Computed values

DFT (PBEsol) gives Al₂PAs (P6̄m2) an average DOS within approximately ±0.2 eV of the Fermi level of 0.220 states/eV per atom and a mean carrier speed at the Fermi energy of 5.508 10⁵ m/s.
DFT (PBEsol) predicts that Br-site Se in CaHSBr (P6₃mc) (1 in 18) has an energy of substitution of 2.76 eV.